First-principles data

Ru₂CoCuAl₂ (Cmmm)
functional: r2SCAN
electronic density of states near the Fermi level (within about 0.2 eV): 0.705 states/eV per atom
spin polarisation in the vicinity of the Fermi level: -30.80 %
max. atomic spin moment ms: 1.666 μ_B

Fe, (0001) film, about 10 Å thick, with Cu for the outermost Fe
functional: PBEsol
remark: doubtful
electronic density of states near the Fermi level (within about 0.2 eV): 0.928 states/eV per atom

hexagonal tungsten mononitride (P6̄m2)
functional: PBE
electronic density of states near the Fermi level (within about 0.2 eV): 0.525 states/eV per atom
average electron speed at the Fermi level: 6.958 10⁵ m/s

SnGe (001) surface (Pmma), H-passivated thin film, t = 18.5 Å
functional: PBE
electronic density of states near the Fermi level (within about 0.2 eV): 0.047 states/eV per atom